Simulation summary

- TaMo$_{2}$W$_{6}$ intermetallic (space group Imm2, no. 44): r2SCAN formation enthalpy -0.1 eV/atom